Calculations on an M-phase (P21/c) HfO2 (010) film with 6 layers of metal ions and vacuum on both sides (with 2 NH3 taken up on each face per 26 Å² cell) with r2SCAN+rVV10 (remark: not checked against measurements) yield a surface energy γ (mean of both faces, relative to the crystal and free NH3 at 0 K) of 0.7 J/m2, a ΔE vs. bulk m-phase (P21/c) and free NH3 at 0 K of 203.1 meV per cation and an average adsorption energy E_ads per NH3 molecule, referenced to the clean slab (negative if favourable) of -0.867 eV.

With ωB97M-V//ωB97X-D3(BJ), we obtain for formation of separated PH2⁻ and NCO from the weakly bound fragment complex PH2(NCO)⁻ in the gas phase (remark: not checked against measurements) an energy of dissociation at 0 K of 2.59 eV.

With HSE06 ΔSCF on r2SCAN geometries, we obtain for a Zn atom (neighbours O at 1.91, 1.98, 2.08 and 2.24 Å; H at 1.79 Å; nearest metal In at 3.08 Å; 1.79 Å from the defect) at interstitial H (charge -1; as H on metal; nearest metals Zn at 1.8 Å, In at 2.0 Å, Ga at 2.8 Å, Ga at 3.1 Å and In at 3.2 Å) in InGaZnO4 in the amorphous phase (remark: not checked against measurements; a learned potential made the glass; usually not the lowest form at this charge; without the cell's charged background, about 0.2 eV higher per unit of positive charge) an E_B(Zn 2p) − ⟨E_B(Zn 2p, defect-free film)⟩ of -0.27 eV.

Calculations on pseudomorphic cobalt on gold (111) (1 monolayer) with r2SCAN+rVV10 yield a work function, φ of 4.59 eV, a shortest bond from the contact layer to a substrate Au atom of 2.62 Å, a Bader atomic charge averaged over the first layer of 0.22 e, a magnitude of the Hirshfeld spin population N↑ − N↓ per atom in the top layer of 2.03 Bohr magnetons and a surface d-band center vs. E_F, top layer of -1.31 eV.

With r²SCAN, we obtain for an As(Ge)-B(Ge) pair in diamond-cubic Ge (space group Fd-3m) (at the measured lattice, charge 0) (remark: such values missed their lab check; one k-point can split like atoms by about 0.3 eV) a Ge 2p binding-energy shift from the defect-free crystal in the initial-state approximation (average of 3 atoms 2.7 Å from the defect center) of -0.03 eV, a Ge 2p binding-energy shift from the defect-free crystal in the initial-state approximation (average of 3 atoms 3.1 Å from the defect center) of 0.38 eV, a Ge 2p binding-energy shift from the defect-free crystal in the initial-state approximation (average of 5 atoms 4.1 Å from the defect center) of -0.04 eV, a Ge 2p binding-energy shift from the defect-free crystal in the initial-state approximation (average of 3 atoms 4.8 Å from the defect center) of -0.04 eV, a Ge 2p binding-energy shift from the defect-free crystal in the initial-state approximation (average of 3 atoms 5.1 Å from the defect center) of 0.11 eV and a Ge 2p binding-energy shift from the defect-free crystal in the initial-state approximation (average of 2 atoms 5.6 Å from the defect center) of -0.09 eV.

With ωB97M-V/C-PCM//B3LYP-D4, we obtain for the aqueous hydrolysis of the silicon model compound SiH2(OH)-SiH2OH at the Si-Si bond (3 further explicit waters, in pure water, associative path) (remark: this method missed its lab check; the change with temperature is unreliable) a decadic logarithm of the Eyring–Polanyi rate per bond in s⁻¹ at 80 °C in neat water of -4.7 and a decadic logarithm of the Eyring–Polanyi rate per bond in s⁻¹ at 160 °C in neat water of -3.0.

Calculations on a single Mo adatom on α-cristobalite SiO2(101) with 4.9 Si-H per nm² (unreacted with the surface) with PBEsol (remark: the same calculation in r2SCAN+rVV10 missed its lab check; rests on an intact structure that is metastable against reacting with the surface) yield an energy required to remove the adatom from the surface to vacuum as a free atom of 0.12 eV.

Calculations on the polar Pca2₁ phase of HfO2 with 3.12 cat.% Al and 3.12 cat.% Ta (stress-free, one quasi-random Hf30AlTaO64 cell) with r2SCAN+rVV10 yield a theoretical density of 10.390 g/cc and an ω_eff of the polar phonons of 308 1/cm.

With HSE06 (partly with r2SCAN force constants) + T-matrix and Boltzmann transport, we obtain for a Li(Sn) center in rutile SnO2 (charge -3, no free-carrier scattering, 1e20 defects/cm³, averaged over directions) (remark: the same calculation in r2SCAN missed its lab check on dopants that give free carriers; the defect's scattering is probably a little low) a lattice thermal conductivity (LTC) at T = 200 K of 43.5 W/m-K, a lattice thermal conductivity (LTC) at T = 400 K of 23.8 W/m-K and a lattice thermal conductivity (LTC) at T = 600 K of 16.6 W/m-K.

Calculations on the elementary step Al(CH3)2F* + * → Al(CH3)F* + CH3* on Rh(111) with harmonic transition-state theory on RPBE//rev-vdW-DF2 yield a base-10 logarithm of the forward reaction rate constant in s⁻¹ at 200 °C of 11.8, a base-10 logarithm of the forward reaction rate constant in s⁻¹ at 300 °C of 11.9, a base-10 logarithm of the forward reaction rate constant in s⁻¹ at 400 °C of 11.9, a log₁₀(k_−1/s⁻¹), reverse step, per site with θ = 1 for each reacting adsorbate, T = 300 °C of 10.9 and a log10 of the reactive uptake coefficient per gas-surface collision at T = 300 °C of -0.3.

Calculations on a Hf(Al) center in α-Al2O3 (space group R-3c) (net spin 0 μB at charge -1 and 1 μB at charge -2) with HSE06 (remark: such values missed their lab check) yield an E_rel (q = -1, from the q = -2 geometry) of 1.45 eV, a HR factor, q = -1, starting at the q = -2 geometry of 29, an effective vibrational energy ħΩ of the charge -1 state along the -1/-2 configuration coordinate of 41 meV, an E_rel (q = -2, from the q = -1 geometry) of 1.12 eV, a HR factor, q = -2, starting at the q = -1 geometry of 23 and an effective vibrational energy ħΩ of the charge -2 state along the -1/-2 configuration coordinate of 37 meV.

With PBE0-D3(BJ)//ωB97X-D3(BJ), we obtain for dissociative ionization of gas-phase SiClBrI2 by electron impact to give SiClI2⁺ + Br + 2e⁻ (remark: not checked against measurements) an E_th (thermochemical, 0 K) of 11.08 eV.

Calculations on monoclinic (P21/c) ZrO2 with Lu on 12.5% of the cation sites and compensating vacancies on 3.12% of the O sites (stress-free, one quasi-random Zr28Lu4O62 cell) with LDA (remark: not checked against measurements) yield an average ion-clamped dielectric constant ε_∞ of 5.13.

Calculations on oxygen vacancy in amorphous In–Ga–Zn–O (In:Ga:Zn = 10:1:1) with HISS (remark: a learned potential made the glass; leaves out levels buried in the valence band; some of its traps are shallow in r2SCAN, and may ionise in a larger cell) yield an inter-site standard deviation of the occupied defect-state Kohn-Sham eigenvalue, charge 0 of 0.55 eV.

With PBEsol ΔSCF on r2SCAN+rVV10 geometries, we obtain for an N atom (in C8H27MoN4; bonded to 2 C and Mo) of reacted Mo(NMe2)4 (turned into C8H27MoN4 (with H3 from the slab, on O)) on (111) surface of TiN with a full oxygen overlayer where the next nitrogen layer would lie and hydrogen on every third oxygen atom (coverage 1.08 per nm²) (remark: not checked against measurements; an idealized termination; other products may be lower; the hole is probably overscreened in this small cell; a charge-transfer final state, so the main line may lie higher) a core-level N 1s binding-energy shift (relative to N bonded to 2 C and Mo in gaseous Mo(NMe2)4, after adding the adsorbate-free surface's work function) of -0.72 eV.

Calculations on N(i) diffusion in Ti (space group P63/mmc) (at the highest saddle for diffusion in three dimensions, N next to 6 Ti) with r²SCAN yield a d_min(N-Ti) of 1.96 Å, a d(N–nearest ideal Ti site) of 1.52 Å and a jump length of N of 1.46 Å.

With r2SCAN + Boltzmann transport, we obtain for hcp Ru(0001) roughened by 0.5 monolayer of its own atoms on random lattice sites and then with 7.9 O atoms per nm², deposited at random and annealed (mean of 2 samples, 101 Å² surface cell) (remark: this method missed its lab check) a 1 - p (0 for a specular surface) of 0.842 and a thickness-normalised excess resistivity Δρ·d for one surface of a thick film of 6.02 μΩ cm nm.

With PBE0-D3(BJ)//ωB97X-D3(BJ), we obtain for gaseous ReO(OH)⁻ (doublet, anion of: hydroxooxorhenium) a change in electronic energy from doublet to quartet of 0.48 eV.

Calculations on pseudomorphic platinum on zirconium (0001) with rev-vdW-DF2 (remark: the same calculation in r2SCAN+rVV10 missed its lab check on wetting; the program warned about an electronic state) yield a binding energy per atom of the first monolayer relative to free atoms (positive = bound) of 7.04 eV.

Calculations on an In atom (bonded to 4 O; 3.79 Å from the defect) at interstitial H (charge -1; as a hydroxyl; nearest metals In at 2.6 Å, In at 2.6 Å, In at 3.2 Å, Ga at 3.3 Å and Zn at 3.7 Å) in non-crystalline In–Ga–Zn oxide with [In]:[Ga]:[Zn] = 3:1:1 with HSE06 on r2SCAN geometries (remark: such values missed their lab check, which had only other elements; a learned potential made the glass; metals trap two of the electrons, and in HSE06 such forms are almost never as stable as charge +1) yield an indium-115 quadrupolar coupling C_Q of 212 MHz.

With optB88-vdW//rev-vdW-DF2, we obtain for SiCH3* on Al-terminated θ-CuAl2(001) (remark: the same calculation in rev-vdW-DF2 missed its lab check) a formation energy w.r.t. CH4(g) + SiH4(g) + H2(g) of -0.11 eV.

With ωB97M-V/SMD//B3LYP-D4, we obtain for HF-induced Si–Si bond breaking in the water-solvated silicon model cluster SiH3-SiH3 (3 further explicit waters, etchant at 1 mol/L, an alternative to the lowest path found, direct path with no adduct) (remark: this method missed its lab check) a Gibbs free energy barrier at 25 °C (largest rise from the reactants or any preceding minimum) of 112.0 kJ/mol.

With PBEsol on r2SCAN+rVV10 geometries, we obtain for a short-circuited Pd(001)/BaTiO3(001)/Pd(001) capacitor with a tetragonal P4mm film (17 cation planes thick, ending in BaO, fcc Pd strained to fit the film, abrupt single-domain model) (remark: the same calculation in HSE06 missed its lab check) an electron SBH at the interface on the tail side of the polarization vector of 1.04 eV, an electron SBH at the interface on the head side of the polarization vector of 0.79 eV, a Schottky barrier for holes Φ_Bp (P away from the contact) of 0.78 eV and a Schottky barrier for holes Φ_Bp (P toward the contact) of 1.03 eV.

Calculations on the gas-phase dissociative ionization e⁻ + CuCp(PMe3) → CuCp + PMe3⁺ + 2 e⁻ with r2SCAN-D4//ωB97X-D3(BJ) (remark: not checked against measurements) yield an E_th (thermochemical, 0 K) of 10.16 eV.